Computed values

Cs3VTe4 [I-43m] | HSE06 | E_form -0.9 eV/atom
YGaGe [P63/mmc] | LDA (remark: doubtful: it includes the strain energy of another functional's geometry) | E_form -0.7 eV/atom
FeMg2Al3Ga3 [P-62m] | MACE-MPA-0 (machine-learned potential) | E_form -0.1 eV/atom
Rb2HfCl4Br2 [C2/m] | LDA (remark: doubtful: it includes the strain energy of another functional's geometry) | E_form -2.1 eV/atom
InGa3P3As [R3m] | HSE06 (remark: doubtful: it includes the strain energy of another functional's geometry) | E_form -0.4 eV/atom
Sr3Bi2S6 [R-3m] | LDA (remark: doubtful: it includes the strain energy of another functional's geometry) | E_form -1.5 eV/atom
V4GaPb [P4/mmm] | MS0 (remark: doubtful: it includes the strain energy of another functional's geometry) | E_form 0.0 eV/atom
NaTaI6 [C2/m] | PET-OMat-S+D3(BJ) (machine-learned potential) | E_form -0.9 eV/atom
CdRuNi2C [P4/mmm] | LAK (remark: doubtful: it includes the strain energy of another functional's geometry) | E_form 0.1 eV/atom
Pt2Cu3Ga2 [R3m] | r2SCAN | E_form -0.1 eV/atom
In2GaBAs4 [I-42m] | LDA (remark: doubtful: it includes the strain energy of another functional's geometry) | E_form -0.1 eV/atom
RbNa2AgO2 [I4/mmm] | MS0 | E_form -1.1 eV/atom
marcasite IrN2 | TPSS (remark: doubtful: it includes the strain energy of another functional's geometry) | E_form 0.5 eV/atom
YSc2Au3 [P4/mmm] | PBEsol | E_form -0.9 eV/atom
Zn2SeO [P-4m2] | MACE-MPA-0 (machine-learned potential) | E_form -1.0 eV/atom
Ba3SnS4 [Pmm2] | PBEsol | E_form -1.7 eV/atom
Y3Ni4Ge4 [Immm] | vdW-DF-cx (remark: doubtful: it includes the strain energy of another functional's geometry) | E_form -0.8 eV/atom
PdAuAl2 [P4/mmm] | PBEsol | E_form -0.6 eV/atom
Ti2RuRhCo2Al2 [P-4m2] | vdW-DF-cx (remark: doubtful: it includes the strain energy of another functional's geometry) | E_form -0.8 eV/atom
Mn4ZnGaC2 [P-6m2] | BEEF-vdW | E_form -0.1 eV/atom
GdAg2Zn [C2/c] | PET-OMat-S (machine-learned potential) | E_form -0.3 eV/atom
Co2Pt6Ni [Fmmm] | PET-OMat-S (machine-learned potential) | E_form -0.1 eV/atom
UFeGa5 [P4/mmm] | PET-OMat-S (machine-learned potential) | E_form -0.3 eV/atom
SrZn4Sn [F-43m] | r2SCAN | E_form -0.1 eV/atom